neutral loss of H2O on electron ionization of gaseous ScCl3(OH2) (products: ScCl3⁺ + H2O + 2 e⁻) | r2SCAN-D4//ωB97X-D3(BJ) (remark: not checked against measurements) | 0 K thermochemical threshold energy 11.88 eV
dissociative electron ionisation of an isolated SiH3F molecule into SiH2F⁺, atomic hydrogen and 2 outgoing electrons | B2GP-PLYP-D3(BJ)//ωB97X-D3(BJ) (remark: not checked against measurements) | 0 K thermochemical threshold energy 11.93 eV
ion-pair process e⁻ + Rh(CO)3(NO) → [Rh(CO)2(NO)]⁻ + [CO]⁺ + e⁻ (gas phase) | ωB97M-V//ωB97X-D3(BJ) (remark: not checked against measurements; the double hybrid and the other functionals disagree) | 0 K thermochemical threshold energy 13.16 eV
neutral loss of CO on electron ionization of gaseous Ru(C4H6)(CO)2 (products: Ru(C4H6)(CO)⁺ + CO + 2 e⁻), ligand: butadiene | PBE0-D3(BJ)//ωB97X-D3(BJ) (remark: not checked against measurements) | 0 K thermochemical threshold energy 9.01 eV
the gas-phase dissociative ionization e⁻ + HfCp2H → HfCpH⁺ + Cp + 2 e⁻ | B2GP-PLYP-D3(BJ)//ωB97X-D3(BJ) (remark: not checked against measurements) | 0 K thermochemical threshold energy 11.22 eV
Cl-loss channel forming CoFCl⁻ in DEA to gaseous CoFCl2 | PBE0-D3(BJ)//ωB97X-D3(BJ) (remark: not checked against measurements) | 0 K thermochemical threshold energy -0.10 eV
gas-phase dissociative electron attachment e⁻ + Si(nBu)Cl3 → Si(nBu)Cl2⁻ + Cl | PBE0-D3(BJ)//ωB97X-D3(BJ) (remark: not checked against measurements) | 0 K thermochemical threshold energy 2.61 eV
gas-phase dissociative electron attachment e⁻ + P(OH)3 → P(OH)2⁻ (as loosely held pieces) + OH | PBE0-D3(BJ)//ωB97X-D3(BJ) (remark: not checked against measurements; a ground state's spin is unsure) | 0 K thermochemical threshold energy 3.73 eV
dissociative attachment process e + WHCl2 → Cl⁻ + WHCl in the gas phase | PBE0-D3(BJ)//ωB97X-D3(BJ) (remark: not checked against measurements) | 0 K thermochemical threshold energy 0.96 eV
the gas-phase dissociative ionization e⁻ + ZrH2F2 → ZrH2F + F⁺ + 2 e⁻ | CCSD(T)//ωB97X-D3(BJ) (remark: not checked against measurements) | 0 K thermochemical threshold energy 24.29 eV
dissociative attachment process e + BF(NH2) → F⁻ + B(NH2) in the gas phase | ωB97M-V//ωB97X-D3(BJ) (remark: not checked against measurements) | 0 K thermochemical threshold energy 2.12 eV
gas-phase reaction e + IrF(CO) → Ir(CO) + F⁺ + 2e | r2SCAN-D4//ωB97X-D3(BJ) (remark: not checked against measurements) | 0 K thermochemical threshold energy 21.86 eV
dissociative electron ionisation of an isolated ClF5 molecule into ClF4⁺, atomic fluorine and 2 outgoing electrons | PBE0-D3(BJ)//ωB97X-D3(BJ) (remark: not checked against measurements) | 0 K thermochemical threshold energy 12.77 eV
gas-phase dissociative ionization e⁻ + GaCl(OEt) → Ga(OEt)⁺ + Cl + 2 e⁻ | r2SCAN-D4//ωB97X-D3(BJ) (remark: not checked against measurements) | 0 K thermochemical threshold energy 11.17 eV
electron-attachment-induced OH loss from gas-phase GeH3(OH) giving GeH3⁻ | CCSD(T)//ωB97X-D3(BJ) (remark: not checked against measurements) | 0 K thermochemical threshold energy 2.66 eV
gas-phase ionizing electron–Sn(O2CH)2 collision yielding Sn(O2CH) + O2CH⁺ + 2e (fragment ion rearranged) | ωB97M-V//ωB97X-D3(BJ) (remark: not checked against measurements) | 0 K thermochemical threshold energy 11.75 eV
dissociative attachment process e + RhCl2Br → Br⁻ + RhCl2 in the gas phase | PBE0-D3(BJ)//ωB97X-D3(BJ) (remark: not checked against measurements; a ground state's spin is unsure) | 0 K thermochemical threshold energy -1.68 eV
gas-phase dissociative ionization e⁻ + V(O)Me → VO⁺ + CH3 + 2 e⁻ | r2SCAN-D4//ωB97X-D3(BJ) (remark: not checked against measurements) | 0 K thermochemical threshold energy 9.79 eV
the gas-phase ion-pair formation e⁻ + RhOBr → RhBr⁺ + O⁻ + e⁻ | r2SCAN-D4//ωB97X-D3(BJ) (remark: not checked against measurements) | 0 K thermochemical threshold energy 11.34 eV
gas-phase dissociative ionization e⁻ + AlCl(NMe2)2 → Al(NMe2)2⁺ + Cl + 2 e⁻ | B2GP-PLYP-D3(BJ)//ωB97X-D3(BJ) (remark: not checked against measurements) | 0 K thermochemical threshold energy 11.42 eV
gas-phase dissociative electron attachment e⁻ + HiPr-fmd → CH3CHNCHNHCH(CH3)2 + CH3⁻, parent molecule: N,N'-diisopropylformamidine | B2GP-PLYP-D3(BJ)//ωB97X-D3(BJ) (remark: not checked against measurements) | 0 K thermochemical threshold energy 3.28 eV
the gas-phase dissociative ionization e⁻ + Mg(OEt) → Mg + OEt⁺ (rearranged) + 2 e⁻ | ωB97M-V//ωB97X-D3(BJ) (remark: not checked against measurements; unsure, as CCSD(T) disagrees) | 0 K thermochemical threshold energy 8.48 eV
NH2⁻ formation from gaseous SnH(NH2)2 by electron-induced ion-pair dissociation, leaving SnH(NH2)⁺ | r2SCAN-D4//ωB97X-D3(BJ) (remark: not checked against measurements) | 0 K thermochemical threshold energy 9.47 eV
gas-phase reaction e + IrF3Cl → IrF2Cl + F⁺ + 2e | PBE0-D3(BJ)//ωB97X-D3(BJ) (remark: not checked against measurements) | 0 K thermochemical threshold energy 20.91 eV
dissociative attachment process e + CFClI2 → Cl⁻ + CFI2 in the gas phase | r2SCAN-D4//ωB97X-D3(BJ) (remark: not checked against measurements) | 0 K thermochemical threshold energy -0.63 eV
the gas-phase ion-pair formation e⁻ + Ge(O)H → GeO⁺ + H⁻ + e⁻ | B2GP-PLYP-D3(BJ)//ωB97X-D3(BJ) (remark: not checked against measurements) | 0 K thermochemical threshold energy 10.89 eV
gas-phase ion-pair formation e⁻ + Zr(OMe)3(SMe) → Zr(OMe)3⁺ + SMe⁻ + e⁻ | PBE0-D3(BJ)//ωB97X-D3(BJ) (remark: not checked against measurements) | 0 K thermochemical threshold energy 7.75 eV
dissociative attachment process e + WOI2 → I⁻ + WOI in the gas phase | PBE0-D3(BJ)//ωB97X-D3(BJ) (remark: not checked against measurements) | 0 K thermochemical threshold energy 0.42 eV
the gas-phase ion-pair formation e⁻ + SiH3(OEt) → SiH3⁻ + OEt⁺ (rearranged) + e⁻ | PBE0-D3(BJ)//ωB97X-D3(BJ) (remark: not checked against measurements) | 0 K thermochemical threshold energy 9.48 eV
the gas-phase dissociative electron attachment e⁻ + PHF2 → PHF + F⁻ | ωB97M-V//ωB97X-D3(BJ) (remark: not checked against measurements) | 0 K thermochemical threshold energy 1.91 eV
the gas-phase dissociative electron attachment e⁻ + GeH2Cl2 → GeH2Cl + Cl⁻ | B2GP-PLYP-D3(BJ)//ωB97X-D3(BJ) (remark: not checked against measurements) | 0 K thermochemical threshold energy 0.55 eV
gas-phase ion-pair formation e⁻ + GeEt2 → GeEt⁺ + C2H5⁻ + e⁻ | B2GP-PLYP-D3(BJ)//ωB97X-D3(BJ) (remark: not checked against measurements) | 0 K thermochemical threshold energy 9.68 eV